Simulation summary

Formula, Space group, Theory, Result
SrGe5, Imma, r²SCAN, unscreened Drude plasma energy 5.23 eV; lowest bare plasma energy over all polarisations 2.19 eV; energy of the lowest plasmon mode 14.40 eV; solar energy absorption of an opaque layer 38 %; light transmittance τ_v of a 10 nm layer 14 %; hyperbolic window width 0.42 eV
RbTlB2Br8, R-3, r2SCAN+rVV10, m_e* 1.60 m_e
C30H20Cu4N2O16, P-1, HSE, calculated band-gap energy 3.4 eV
Ag2Au5Sb, Cmmm, r²SCAN, ε_2^inter(0.5 eV) 118; ε_2^inter(0.75 eV) 83; ε_2^inter(1 eV) 50; ε_2^inter(1.25 eV) 32; ε_2^inter(1.5 eV) 22; ε_2^inter(2 eV) 13